{"compound": "V₄W₄Sn", "space_group": "Imm2, No. 44", "method": "DFT-PBEsol", "mean atomic volume [Å³/atom]": 15.0}